DFT results

gas-phase dissociative ionization e⁻ + Zn(NMe2) → Zn + NMe2⁺ (rearranged) + 2 e⁻
functional: ωB97M-V//ωB97X-D3(BJ)
remark: not checked against measurements
minimum energy thermochemically required for the reaction at 0 K: 6.08 eV

cubic ruthenium monosilicide (RuSi) (Pm-3m, #221), bromine trapped by the ruthenium vacancy, Br with 8 Si and 4 Ru neighbors
functional: r2SCAN
minimum Br-Si distance: 2.38 Å
minimum Br-Ru distance: 2.64 Å
distance from Br to the nearest ideal Ru lattice site (vacant): 0.53 Å

a-InGaZnO (In:Ga:Zn = 3:2:1), O atom (neighbours Ga at 1.88 Å (which has 4 O), Ga at 1.93 Å (4 O), In at 2.13 Å (6 O); 1.45 Å from the defect) at an O vacancy (charge +2; the missing O was bonded to 1 In and 2 Ga; nearest metals Ga at 1.7 Å, In at 2.3 Å, Ga at 2.9 Å, Ga at 3.0 Å and In at 3.5 Å)
functional: HSE06 on r²SCAN geometries
remark: such values missed their lab check; a learned potential made the glass
oxygen-17 quadrupolar coupling C_Q: 6.59 MHz
EFG asymmetry parameter η: 0.51

ZnEt2 adsorbed on bare diamond(100), with symmetric dimers (2×1), coverage 0.99 per nm², reacted: split into ZnC2H5 (on C) and C2H5 (on C), 1 Zn-C bond opened
functional: RPBE-D3//r²SCAN+rVV10
remark: the same calculation in r2SCAN+rVV10 missed its lab check; other products may be lower
ΔE_ads, reactive, from the gas phase (exothermic < 0): -3.81 eV

bare AlN(10-10), surface Al atom (bonded to 3 N, and to N of the adsorbate; level with the adsorbate-free surface's top heavy atom) beside reacted SiMe3(NHSiMe3) (split into C5H16NSi2 (on Al and N) and CH3 (on Al)), coverage 0.59 per nm²
functional: r²SCAN on r²SCAN+rVV10 geometries
remark: other products may be lower
atoms-in-molecules (AIM) charge on Al in the ground state: 2.40 e
QTAIM charge of Al in the presence of the core hole, including the hole's charge: 2.69 e

bare W(110), reaction WCl5 → WCl4* + Cl* (dissociative adsorption), 1.13 nm² cell
functional: RPBE//r²SCAN+rVV10
remark: r2SCAN+rVV10 missed its lab check on barriers; a barrierless path may exist; a lower path may exist
activation energy from the adsorbed state: 0.38 eV
relative energy of the transition state (zero = separated reactants): -3.16 eV
ΔE‡_rev: 0.39 eV

zincblende gallium(III) arsenide, v_As–C_As, charge -1, spin 1/2, about C1 symmetry, nucleus: Ga with 4 As at 2.45 to 2.46 Å, 4.14 Å from the atom with the most spin
functional: PBEsol on HSE06 geometries
remark: this charge is never the stable one
Voronoi spin population of the atom: 0.027 electrons

BSG (Si30B8O72, B:Si = 4:15), reaction B-O + H2 → B-H + H-O of one molecule with one B-O bond, at one 1.37 Å bond between the attacked B (bonded to 3 O) and the leaving O (bonded to 1 B and 1 Si, bond angle 125°), selected for its low transition state
functional: r²SCAN+rVV10
remark: this method missed its lab check on reaction energies; the glass is a bond-switching model; the attacked bond doesn't fully break
reaction Gibbs energy at 25 °C and 1 bar partial pressure of each gas: 1.43 eV
reaction Gibbs energy at 400 °C and 1 bar partial pressure of each gas: 1.89 eV
reaction Gibbs energy at 900 °C and 1 bar partial pressure of each gas: 2.51 eV